Relaxed structures from a DFT study of an O vacancy near the interface of orthorhombic Hf0.5Zr0.5O2(100) on amorphous Al2O3

They can include metastable forms and reference structures, such as a clean host or a free molecule. Learned potentials proposed many of the starting structures, and made any amorphous part.

A periodic cell (Al54Hf25O180Zr25, charge +2), relaxed in r2SCAN:
284
Lattice="11.3069 0 0 0.0483 11.343 0 0 0 24.4208" pbc="T T T"
O 7.133 3.987 0.022
O 6.203 1.605 0.085
O 3.638 8.184 0.09
O 7.547 8.688 0.085
O 4.522 10.749 0.053
O 1.423 3.417 0.151
O 4.704 4.484 0.212
O 8.659 6.133 0.168
O 10.101 10.084 0.372
O 8.979 2.186 0.477
O 11.174 6.477 0.469
O 1.868 11.008 0.469
Zr 4.162 6.392 1.045
Zr 6.424 11.123 0.97
Zr 1.925 1.66 1.138
Zr 8.872 4.264 1.16
Zr 11.115 8.331 1.239
Hf 1.095 5.078 1.398
Hf 5.542 3.055 1.457
Hf 7.57 7.233 1.503
Hf 3.273 9.74 1.455
Hf 9.879 0.628 1.55
O 3.804 1.823 1.784
O 8.181 10.951 1.951
O 10.671 4.06 2.056
O 1.565 8.627 2.054
O 5.945 6.188 2.209
O 9.452 7.935 2.408
O 0.425 1.144 2.481
O 2.801 5.655 2.502
O 5.098 10.23 2.458
O 7.314 3.424 2.551
O 6.076 1.224 2.7
O 3.878 8.013 2.724
O 1.644 3.406 2.77
O 8.377 5.685 2.796
O 10.582 10.286 2.856
O 0.377 6.439 3.067
O 7.103 8.555 3.102
O 2.652 10.955 3.102
O 9.398 1.78 3.203
O 4.879 3.956 3.208
Zr 4.356 0.65 3.731
Zr 8.815 9.668 3.72
Zr 11.158 2.904 3.78
Zr 2.123 7.443 3.785
Zr 6.596 5.143 3.865
Hf 7.565 1.857 4.08
Hf 3.076 4.096 4.112
Hf 9.893 6.378 4.077
Hf 5.338 8.658 4.093
Hf 0.817 10.904 4.098
O 3.176 2.033 4.617
O 0.951 8.868 4.644
O 7.724 11.13 4.624
O 10.006 4.348 4.655
O 5.444 6.623 4.696
O 0.152 1.285 5.121
O 2.414 5.835 5.121
O 9.22 8.102 5.09
O 4.695 10.397 5.121
O 6.939 3.546 5.19
O 5.805 1.316 5.369
O 1.31 3.562 5.402
O 8.097 5.844 5.394
O 3.559 8.136 5.389
O 10.368 10.377 5.434
O 8.843 2.033 5.83
O 4.344 4.297 5.845
O 11.136 6.573 5.808
O 6.627 8.856 5.814
O 2.098 11.087 5.835
Zr 1.949 1.795 6.408
Zr 8.745 4.095 6.425
Zr 4.224 6.371 6.417
Zr 11.005 8.636 6.405
Zr 6.51 10.913 6.395
Hf 9.977 0.619 6.726
Hf 5.497 2.883 6.75
Hf 0.962 5.149 6.728
Hf 7.758 7.426 6.73
Hf 3.261 9.702 6.751
O 3.792 1.711 7.295
O 10.581 3.992 7.304
O 6.075 6.261 7.268
O 1.535 8.593 7.307
O 8.318 10.815 7.315
O 0.452 1.11 7.733
O 2.727 5.666 7.725
O 7.262 3.418 7.788
O 9.518 7.955 7.774
O 5.05 10.205 7.817
O 6.16 1.153 8.031
O 1.613 3.389 8.047
O 8.44 5.68 8.021
O 3.898 7.961 8.025
O 10.649 10.202 8.042
O 9.395 1.763 8.493
O 4.893 3.984 8.501
O 0.366 6.295 8.463
O 7.155 8.511 8.49
O 2.684 10.804 8.521
Zr 4.393 0.59 9.044
Zr 6.612 5.166 9.039
Zr 2.11 7.397 9.024
Zr 11.105 2.862 9.053
Zr 8.85 9.707 9.086
Hf 0.822 10.804 9.303
Hf 7.6 1.864 9.425
Hf 3.086 4.019 9.364
Hf 9.879 6.394 9.373
Hf 5.37 8.591 9.428
O 3.186 1.973 9.928
O 5.361 6.554 9.858
O 0.908 8.805 9.941
O 10.048 4.363 10.003
O 7.711 11.17 9.991
O 0.184 1.174 10.301
O 2.419 5.74 10.263
O 6.978 3.582 10.397
O 9.276 8.112 10.442
O 8.05 5.879 10.602
O 4.732 10.344 10.568
O 5.732 1.354 10.684
O 1.294 3.476 10.709
O 3.503 8.096 10.705
O 10.28 10.433 10.666
O 6.748 8.887 11.079
O 8.87 2.018 11.195
O 4.324 4.251 11.238
O 11.107 6.614 11.21
O 2.093 10.891 11.24
Zr 1.872 1.545 11.51
Zr 8.63 4.162 11.686
Zr 4.089 6.3 11.653
Zr 11.041 8.756 11.678
Zr 6.522 10.878 11.69
Hf 0.818 5.061 11.876
Hf 7.86 7.406 12.003
Hf 9.998 0.6 12.196
Hf 5.346 2.757 12.168
Hf 3.396 9.566 12.178
O 5.901 6.799 12.405
O 3.423 1.956 12.732
O 10.46 4.135 12.662
O 2.332 5.97 12.758
O 8.407 10.698 12.8
O 0.382 1.634 12.929
O 1.48 8.554 12.874
O 7.076 3.437 13.004
O 9.637 8.084 13.149
O 6.097 0.966 13.167
O 8.36 5.72 13.198
O 11.088 10.358 13.156
O 5.21 9.855 13.338
O 3.817 7.734 13.428
O 9.426 1.987 13.928
Al 10.982 2.975 13.925
O 1.367 3.914 13.86
Al 5.605 7.798 13.944
O 7.358 8.218 13.907
O 2.84 10.456 14.006
Al 2.853 2.877 14.134
Al 2.12 7.195 14.082
Al 8.613 9.492 14.138
O 4.396 3.737 14.151
Al 1.164 9.909 14.241
Al 7.9 2.715 14.358
O 0.298 6.41 14.57
Al 10.107 7.317 14.747
Al 6.321 0.304 14.76
Al 7.654 5.709 14.809
O 5.903 6.064 14.866
Al 4.182 9.944 15.084
Al 4.464 5.111 15.181
O 7.591 10.442 15.338
Al 0.989 4.955 15.387
O 2.779 5.801 15.366
O 1.721 8.449 15.377
O 9.964 8.998 15.423
O 6.976 1.761 15.464
O 2.144 2.102 15.453
O 8.107 4.096 15.486
O 10.857 3.816 15.602
O 5.116 8.459 15.56
O 0.663 10.944 15.687
O 4.93 0.086 15.793
O 8.847 6.626 15.852
Al 1.396 1 16.475
Al 10.843 9.956 16.633
Al 9.441 3.827 16.668
O 3.397 9.941 16.804
O 4.464 4.84 16.947
Al 2.255 8.671 17.048
Al 7.296 2.016 17.142
Al 5.482 7.77 17.142
Al 7.724 10.277 17.07
O 1.229 5.212 17.217
O 9.044 2.212 17.296
Al 4.094 0.071 17.38
Al 2.971 5.674 17.443
O 6.676 6.403 17.452
O 9.489 10.682 17.493
O 3.525 7.41 17.578
Al 8.616 6.57 17.724
O 7.141 0.413 17.834
O 2.659 0.947 17.762
O 0.255 1.236 17.801
O 0.691 9.227 17.801
O 6.4 9.194 17.82
Al 5.921 4.8 17.936
O 6.409 3.175 17.959
O 9.105 4.898 18.025
O 10.345 7.113 18.254
Al 9.91 1.043 18.358
Al 0.295 5.863 18.567
O 4.957 11.318 18.968
Al 1.533 1.12 19.172
O 1.404 7.118 19.192
O 3.17 5.396 19.279
Al 0.073 8.353 19.268
Al 5.185 9.446 19.414
Al 7.092 0.159 19.557
O 8.081 6.758 19.648
O 5.171 7.621 19.612
O 1.66 2.878 19.694
O 5.821 4.972 19.688
O 3.334 9.2 19.729
O 10.181 2.235 19.785
O 10.95 4.842 19.846
Al 3.207 7.294 19.796
O 8.904 0.251 19.909
Al 9.12 5.134 20.036
O 0.52 11.165 19.99
O 9.857 8.905 20.121
O 4.451 2.772 20.215
Al 3.076 3.883 20.191
O 8.084 3.775 20.345
Al 6.371 6.505 20.279
O 2.727 0.533 20.41
Al 4.406 1.014 20.4
O 6.84 1.65 20.379
Al 0.111 3.261 20.437
O 6.544 10.106 20.382
Al 6.244 3.396 20.481
Al 8.627 2.11 20.672
Al 2.111 10.205 20.684
Al 10.292 10.57 20.682
O 0.889 8.874 20.913
Al 8.977 7.704 21.184
O 9.332 5.995 21.608
O 3.139 7.17 21.73
O 4.973 0.291 21.923
O 2.559 4.297 21.885
O 6.421 6.281 22.012
O 7.779 8.691 22.018
O 0.245 2.781 22.125
Al 6.31 10.331 22.135
O 6.198 3.513 22.278
O 2.82 10.083 22.349
O 8.755 2.092 22.413
O 0.531 6.37 22.379
Al 0.325 8.122 22.408
O 10.302 10.579 22.409
O 5.334 8.892 22.515
Al 2.188 5.908 22.604
Al 3.643 8.562 22.792
Al 1.829 3.003 22.909
O 9.918 8.002 22.875
Al 3.629 0.133 23.116
Al 6.622 7.778 23.088
O 2.756 1.614 23.344
Al 10.099 6.011 23.328
Al 7.301 2.504 23.413
Al 10.211 2.486 23.44
Al 6.051 4.99 23.387
Al 8.856 9.594 23.417
O 7.456 10.89 23.367
O 10.072 4.237 23.781
O 0.854 8.964 23.814
Al 0.272 10.695 23.826
O 11.159 1.108 24.232
O 2.45 5.842 24.33
O 5.935 6.675 24.289

A periodic cell (Al54Hf25O180Zr25, charge +1, net moment 1 μB), relaxed in r2SCAN:
284
Lattice="11.3069 0 0 0.0483 11.343 0 0 0 24.4208" pbc="T T T"
O 7.122 3.959 0.004
O 6.202 1.596 0.065
O 8.63 6.126 0.149
O 3.641 8.182 0.125
O 7.534 8.696 0.116
O 4.5 10.77 0.082
O 1.399 3.412 0.151
O 4.702 4.48 0.208
O 10.102 10.08 0.376
O 9.023 2.188 0.513
O 11.145 6.454 0.492
O 1.829 10.99 0.522
Zr 6.437 11.101 0.931
Zr 1.918 1.653 1.131
Zr 8.869 4.254 1.134
Zr 4.159 6.384 1.059
Zr 11.114 8.317 1.231
Hf 5.546 3.041 1.444
Hf 1.08 5.069 1.416
Hf 9.887 0.618 1.542
Hf 7.563 7.219 1.506
Hf 3.264 9.74 1.464
O 3.796 1.82 1.792
O 8.18 10.947 1.959
O 10.654 4.053 2.067
O 1.561 8.604 2.065
O 5.939 6.175 2.221
O 9.448 7.922 2.412
O 0.421 1.138 2.489
O 7.312 3.415 2.542
O 2.8 5.641 2.525
O 5.101 10.217 2.465
O 6.075 1.218 2.687
O 3.875 8 2.734
O 1.635 3.396 2.773
O 8.373 5.672 2.796
O 10.585 10.268 2.855
O 0.374 6.417 3.087
O 7.102 8.541 3.109
O 2.653 10.941 3.122
O 9.398 1.758 3.218
O 4.879 3.942 3.205
Zr 4.358 0.647 3.715
Zr 8.812 9.663 3.706
Zr 11.146 2.896 3.776
Zr 2.119 7.434 3.788
Zr 6.593 5.13 3.862
Hf 7.561 1.845 4.064
Hf 3.073 4.088 4.106
Hf 9.884 6.37 4.073
Hf 5.334 8.658 4.085
Hf 0.809 10.899 4.092
O 3.172 2.023 4.617
O 0.943 8.863 4.647
O 7.713 11.118 4.622
O 9.999 4.339 4.66
O 5.447 6.616 4.699
O 0.145 1.279 5.125
O 2.41 5.824 5.127
O 9.213 8.095 5.091
O 4.688 10.393 5.119
O 6.937 3.532 5.182
O 5.799 1.309 5.364
O 1.304 3.556 5.401
O 8.096 5.833 5.402
O 3.554 8.128 5.378
O 10.355 10.374 5.427
O 8.836 2.026 5.83
O 4.344 4.291 5.838
O 11.126 6.567 5.814
O 6.621 8.851 5.816
O 2.085 11.083 5.834
Zr 1.946 1.79 6.398
Zr 8.741 4.081 6.421
Zr 4.226 6.365 6.407
Zr 10.995 8.633 6.399
Zr 6.503 10.908 6.384
Hf 9.977 0.616 6.717
Hf 5.493 2.878 6.739
Hf 0.957 5.144 6.722
Hf 7.755 7.421 6.726
Hf 3.256 9.698 6.731
O 3.784 1.716 7.291
O 10.573 3.986 7.302
O 6.078 6.251 7.265
O 1.531 8.58 7.292
O 8.31 10.826 7.314
O 0.447 1.109 7.731
O 2.721 5.662 7.716
O 7.254 3.41 7.776
O 9.516 7.947 7.776
O 5.042 10.203 7.8
O 6.142 1.152 8.036
O 1.605 3.387 8.045
O 8.431 5.677 8.05
O 3.902 7.952 7.993
O 10.643 10.202 8.03
O 9.389 1.76 8.492
O 4.89 3.983 8.493
O 0.355 6.28 8.474
O 7.159 8.522 8.476
O 2.679 10.798 8.498
Zr 4.374 0.593 9.046
Zr 11.105 2.859 9.048
Zr 6.61 5.152 9.042
Zr 2.106 7.394 9
Zr 8.844 9.722 9.076
Hf 0.82 10.818 9.293
Hf 7.591 1.845 9.411
Hf 3.081 4.008 9.357
Hf 9.873 6.392 9.382
Hf 5.363 8.609 9.382
O 5.384 6.563 9.837
O 3.161 1.967 9.922
O 0.891 8.8 9.916
O 10.044 4.355 10.002
O 7.696 11.169 9.993
O 2.416 5.734 10.243
O 0.179 1.188 10.293
O 7.001 3.568 10.38
O 9.265 8.12 10.437
O 4.725 10.345 10.512
O 3.506 8.079 10.63
O 10.28 10.448 10.649
O 5.716 1.356 10.718
O 1.288 3.477 10.723
O 8.062 5.864 10.675
O 6.731 8.897 11.053
O 8.873 2.023 11.19
O 4.35 4.244 11.203
O 11.075 6.604 11.242
O 2.071 10.909 11.177
Zr 1.844 1.553 11.531
Zr 4.105 6.292 11.602
Zr 8.656 4.11 11.675
Zr 11.037 8.769 11.664
Zr 6.492 10.897 11.732
Hf 0.815 5.058 11.896
Hf 7.829 7.474 11.97
Hf 3.37 9.558 12.087
Hf 9.967 0.579 12.204
Hf 5.346 2.778 12.197
O 5.94 6.748 12.38
O 3.431 1.951 12.714
O 10.464 4.113 12.664
O 2.386 5.883 12.728
O 1.488 8.522 12.766
O 8.409 10.671 12.755
O 0.342 1.615 12.944
O 7.088 3.531 13.005
O 11.098 10.353 13.135
O 6.14 1.012 13.223
O 9.642 8.165 13.191
O 5.158 9.878 13.194
O 3.804 7.715 13.318
O 8.559 5.837 13.361
O 9.37 2.028 13.937
O 1.371 3.812 13.918
Al 5.566 7.788 13.888
O 7.315 8.24 13.869
O 2.808 10.454 13.876
Al 10.95 2.964 13.959
Al 2.093 7.161 13.984
O 4.419 3.744 14.111
Al 2.898 2.836 14.159
Al 8.591 9.504 14.181
Al 1.163 9.898 14.204
O 0.278 6.272 14.318
Al 9.892 6.762 14.284
Al 7.854 2.778 14.396
O 5.826 6.089 14.823
Al 6.319 0.403 14.864
Al 7.561 5.798 14.879
Al 4.154 10.015 14.975
Al 4.414 5.105 15.173
O 2.739 5.792 15.294
O 1.564 8.38 15.258
O 7.568 10.546 15.275
Al 0.996 4.954 15.369
O 5.043 8.497 15.431
O 6.946 1.865 15.544
O 2.391 2.043 15.536
O 8.011 4.188 15.486
O 10.777 3.93 15.586
O 9.677 9.381 15.665
O 0.768 10.964 15.655
O 4.917 0.05 15.791
O 8.88 6.659 15.796
Al 1.707 0.866 16.519
O 3.188 9.971 16.53
Al 10.979 10.031 16.648
Al 9.343 4.025 16.662
O 4.45 4.843 16.939
Al 2.204 8.623 16.896
Al 8.346 10.289 16.859
Al 5.246 7.852 17.054
Al 7.338 1.977 17.234
O 1.224 5.253 17.207
O 9.088 2.372 17.265
O 6.535 6.566 17.411
Al 2.966 5.652 17.509
O 3.426 7.392 17.475
Al 4.349 11.002 17.481
O 9.872 11.008 17.593
O 0.547 1.458 17.747
Al 8.582 6.865 17.714
O 7.355 0.277 17.75
O 0.732 9.156 17.783
O 2.84 0.66 17.88
Al 5.963 4.859 17.9
O 5.363 9.39 17.865
O 6.458 3.212 17.982
O 8.912 5.086 18.007
Al 10.187 1.309 18.165
O 10.364 7.116 18.326
Al 0.291 5.863 18.596
O 5.075 0.159 19.047
Al 1.698 1.113 19.191
O 3.169 5.397 19.32
O 1.385 7.068 19.31
Al 0.098 8.356 19.301
Al 6.989 0.063 19.47
Al 5.035 9.332 19.579
O 10.886 4.74 19.747
O 5.887 4.994 19.656
O 7.999 6.87 19.677
O 10.199 2.103 19.772
O 1.696 2.873 19.755
O 5.011 7.543 19.832
O 3.244 9.207 19.816
Al 3.132 7.28 19.941
Al 9.063 5.142 19.957
O 0.582 11.187 19.99
O 9.887 8.927 20.137
O 8.743 0.159 20.168
Al 3.082 3.898 20.249
O 6.792 1.627 20.317
O 4.469 2.84 20.259
O 8.145 3.698 20.31
Al 6.331 6.518 20.322
Al 4.51 1.083 20.439
Al 0.092 3.2 20.412
Al 6.292 3.393 20.393
O 6.496 9.976 20.354
O 2.813 0.565 20.525
Al 8.593 1.961 20.654
Al 2.086 10.256 20.745
Al 10.272 10.626 20.66
O 0.902 8.884 20.951
Al 8.941 7.731 21.13
O 9.335 6.016 21.537
O 3.088 7.172 21.831
O 2.54 4.306 21.937
O 5.056 0.294 21.961
O 0.219 2.763 22.116
O 6.441 6.282 22.053
O 7.78 8.718 22.052
Al 6.382 10.29 22.1
O 6.205 3.54 22.226
O 8.724 2.079 22.418
O 0.494 6.366 22.403
Al 0.293 8.132 22.412
O 2.816 10.104 22.41
O 10.369 10.55 22.408
O 5.331 8.902 22.556
Al 2.141 5.901 22.666
Al 3.633 8.58 22.836
Al 1.803 2.979 22.907
O 9.894 7.986 22.902
Al 3.68 0.155 23.092
Al 6.619 7.783 23.117
Al 7.238 2.508 23.334
Al 10.071 6.013 23.288
O 2.755 1.607 23.377
Al 10.185 2.474 23.431
Al 6.053 4.992 23.378
Al 8.877 9.587 23.418
O 7.475 10.88 23.389
O 10.045 4.236 23.758
O 0.853 8.935 23.836
Al 0.285 10.682 23.826
O 11.165 1.101 24.226
O 5.926 6.678 24.316
O 2.427 5.845 24.383

A periodic cell (Al54Hf25O180Zr25, charge +2), relaxed in HSE06:
284
Lattice="11.3069 0 0 0.0483 11.343 0 0 0 24.4208" pbc="T T T"
O 7.135 3.99 0.04
O 6.213 1.608 0.101
O 3.639 8.173 0.099
O 7.565 8.658 0.074
O 4.521 10.748 0.058
O 1.42 3.4 0.164
O 4.715 4.494 0.226
O 8.669 6.115 0.188
O 10.098 10.069 0.386
O 8.975 2.195 0.478
O 11.182 6.481 0.474
O 1.867 11.011 0.464
Zr 4.168 6.385 1.049
Zr 6.411 11.138 0.982
Zr 1.927 1.649 1.14
Zr 8.875 4.258 1.169
Zr 11.118 8.318 1.244
Hf 1.097 5.074 1.402
Hf 5.541 3.057 1.468
Hf 7.579 7.23 1.508
Hf 3.269 9.738 1.459
Hf 9.874 0.625 1.559
O 3.794 1.833 1.793
O 8.165 10.964 1.953
O 10.666 4.078 2.073
O 1.551 8.648 2.069
O 5.941 6.214 2.224
O 9.458 7.94 2.414
O 0.426 1.154 2.477
O 2.799 5.667 2.499
O 5.091 10.241 2.457
O 7.309 3.432 2.559
O 6.061 1.232 2.712
O 3.864 8.024 2.735
O 1.636 3.418 2.782
O 8.371 5.685 2.804
O 10.557 10.312 2.877
O 0.381 6.46 3.064
O 7.107 8.57 3.097
O 2.654 10.974 3.096
O 9.401 1.801 3.198
O 4.883 3.981 3.207
Zr 4.35 0.646 3.737
Zr 8.804 9.667 3.722
Zr 11.157 2.907 3.78
Zr 2.119 7.446 3.785
Zr 6.595 5.147 3.864
Hf 7.568 1.86 4.086
Hf 3.078 4.099 4.116
Hf 9.896 6.379 4.082
Hf 5.34 8.654 4.096
Hf 0.816 10.905 4.103
O 3.2 2.042 4.629
O 7.747 11.136 4.637
O 10.028 4.355 4.669
O 5.464 6.629 4.712
O 0.969 8.875 4.658
O 0.162 1.294 5.113
O 2.422 5.842 5.114
O 9.228 8.111 5.088
O 4.706 10.399 5.116
O 6.943 3.553 5.184
O 5.82 1.31 5.378
O 1.322 3.561 5.407
O 8.108 5.843 5.396
O 3.57 8.133 5.396
O 10.393 10.377 5.451
O 8.856 2.051 5.825
O 4.353 4.315 5.843
O 11.147 6.591 5.805
O 6.641 8.873 5.809
O 2.115 11.107 5.827
Zr 1.952 1.797 6.405
Zr 8.746 4.096 6.422
Zr 4.226 6.371 6.416
Zr 11.008 8.638 6.408
Zr 6.513 10.911 6.396
Hf 9.976 0.623 6.727
Hf 5.495 2.885 6.749
Hf 0.96 5.152 6.728
Hf 7.756 7.428 6.732
Hf 3.259 9.705 6.752
O 3.785 1.732 7.31
O 10.576 4.011 7.314
O 6.069 6.283 7.279
O 1.527 8.621 7.325
O 8.312 10.837 7.329
O 0.451 1.123 7.716
O 2.723 5.684 7.714
O 7.259 3.428 7.769
O 9.518 7.965 7.77
O 5.048 10.218 7.809
O 6.149 1.16 8.038
O 1.61 3.399 8.049
O 8.433 5.688 8.02
O 3.889 7.969 8.03
O 10.639 10.21 8.05
O 9.403 1.782 8.487
O 4.9 4 8.498
O 0.373 6.313 8.459
O 7.162 8.532 8.487
O 2.691 10.824 8.516
Zr 4.392 0.592 9.043
Zr 11.108 2.865 9.043
Zr 6.617 5.164 9.031
Zr 2.109 7.396 9.02
Zr 8.852 9.707 9.084
Hf 0.827 10.794 9.301
Hf 7.606 1.857 9.422
Hf 3.092 4.014 9.366
Hf 9.88 6.391 9.373
Hf 5.372 8.584 9.428
O 3.207 1.977 9.944
O 5.379 6.554 9.864
O 10.071 4.367 10.01
O 0.922 8.806 9.955
O 7.724 11.166 10.007
O 0.207 1.178 10.274
O 2.438 5.743 10.252
O 7.017 3.588 10.364
O 9.278 8.116 10.437
O 8.063 5.873 10.598
O 4.742 10.346 10.562
O 5.744 1.353 10.689
O 1.303 3.477 10.702
O 3.515 8.091 10.703
O 10.292 10.429 10.668
O 6.748 8.89 11.08
O 8.883 2.019 11.189
O 4.338 4.254 11.245
O 11.112 6.622 11.2
O 2.106 10.904 11.239
Zr 1.863 1.548 11.499
Zr 4.086 6.3 11.647
Zr 8.628 4.15 11.674
Zr 11.036 8.751 11.675
Zr 6.519 10.869 11.684
Hf 0.807 5.057 11.867
Hf 7.847 7.394 12
Hf 9.989 0.591 12.203
Hf 5.317 2.735 12.185
Hf 3.388 9.557 12.179
O 5.888 6.801 12.405
O 3.396 1.961 12.738
O 10.452 4.139 12.657
O 2.327 5.964 12.745
O 8.395 10.696 12.812
O 0.372 1.639 12.906
O 1.473 8.549 12.867
O 7.074 3.402 12.982
O 9.628 8.074 13.141
O 6.066 0.938 13.165
O 8.339 5.702 13.185
O 11.086 10.347 13.15
O 5.202 9.832 13.339
O 3.807 7.722 13.421
O 9.428 1.983 13.92
Al 10.977 2.977 13.915
O 1.355 3.914 13.859
Al 5.596 7.792 13.943
O 7.354 8.198 13.908
O 2.835 10.437 14.008
Al 2.829 2.871 14.146
Al 2.113 7.184 14.073
Al 8.6 9.478 14.139
O 4.378 3.718 14.172
Al 1.158 9.894 14.24
Al 7.899 2.701 14.347
O 0.288 6.408 14.566
Al 10.095 7.309 14.741
Al 6.31 0.282 14.757
Al 7.644 5.699 14.8
O 5.894 6.046 14.862
Al 4.174 9.921 15.085
Al 4.452 5.103 15.187
O 7.575 10.42 15.342
Al 0.977 4.956 15.385
O 2.767 5.79 15.364
O 1.714 8.436 15.369
O 9.951 8.987 15.416
O 6.986 1.734 15.452
O 2.105 2.09 15.451
O 8.1 4.082 15.473
O 10.848 3.815 15.594
O 5.106 8.437 15.566
O 0.653 10.922 15.689
O 4.924 0.064 15.797
O 8.842 6.607 15.846
Al 1.383 0.979 16.478
Al 10.83 9.939 16.631
Al 9.432 3.817 16.656
O 3.386 9.924 16.802
O 4.456 4.85 16.953
Al 2.242 8.656 17.04
Al 7.295 2.008 17.131
Al 7.709 10.273 17.073
O 1.22 5.209 17.216
Al 5.474 7.761 17.153
O 9.043 2.201 17.292
Al 4.083 0.05 17.381
Al 2.958 5.668 17.451
O 6.673 6.398 17.457
O 9.475 10.665 17.49
O 3.507 7.402 17.587
Al 8.613 6.547 17.722
O 7.138 0.41 17.84
O 2.649 0.929 17.758
O 0.246 1.204 17.81
O 0.677 9.2 17.794
O 6.387 9.191 17.827
O 6.405 3.175 17.923
Al 5.915 4.794 17.938
O 9.106 4.882 18.018
O 10.335 7.095 18.263
Al 9.897 1.028 18.361
Al 0.285 5.849 18.57
O 4.947 11.306 18.968
Al 1.525 1.097 19.175
O 1.395 7.101 19.198
O 3.161 5.381 19.285
Al 0.069 8.336 19.272
Al 5.182 9.436 19.419
Al 7.09 0.153 19.564
O 5.171 7.607 19.605
O 1.657 2.857 19.703
O 5.822 4.954 19.691
O 8.08 6.735 19.652
O 3.336 9.184 19.74
O 10.176 2.217 19.791
O 10.944 4.821 19.845
Al 3.199 7.284 19.798
O 8.903 0.236 19.912
Al 9.119 5.125 20.039
O 0.52 11.142 20.001
O 9.86 8.886 20.129
O 4.449 2.761 20.235
Al 3.069 3.868 20.199
Al 6.37 6.49 20.28
O 2.722 0.512 20.409
Al 4.398 0.999 20.404
O 6.841 1.646 20.383
Al 0.107 3.243 20.44
O 8.084 3.766 20.351
O 6.529 10.108 20.393
Al 6.245 3.389 20.505
Al 8.625 2.103 20.679
Al 2.111 10.186 20.691
Al 10.292 10.55 20.689
O 0.887 8.86 20.919
Al 8.979 7.689 21.193
O 9.338 5.984 21.612
O 3.138 7.159 21.736
O 4.958 0.283 21.931
O 2.546 4.286 21.89
O 6.42 6.275 22.015
O 7.78 8.682 22.013
O 0.238 2.775 22.131
Al 6.294 10.327 22.148
O 6.21 3.512 22.297
O 8.754 2.088 22.42
O 0.532 6.368 22.393
Al 0.319 8.117 22.418
O 2.819 10.066 22.356
O 10.294 10.558 22.416
O 5.334 8.879 22.523
Al 2.186 5.9 22.612
Al 3.645 8.548 22.799
Al 1.819 2.995 22.918
O 9.913 7.987 22.88
Al 3.614 0.121 23.124
Al 6.627 7.77 23.088
Al 10.102 6.005 23.336
O 2.746 1.606 23.353
Al 7.317 2.509 23.436
Al 10.209 2.485 23.448
Al 6.06 4.99 23.4
Al 8.849 9.579 23.422
O 7.436 10.869 23.388
O 10.075 4.234 23.797
O 0.842 8.959 23.826
Al 0.256 10.685 23.835
O 11.143 1.096 24.238
O 2.46 5.828 24.334
O 5.941 6.669 24.294
